| Compound | Symmetry | Theory | D(E) averaged from about 0.2 eV below to about 0.2 eV above E_F [states/eV per atom] |
|---|---|---|---|
| Zr2Zn3Ge | Pmm2 | N12 | 0.439 |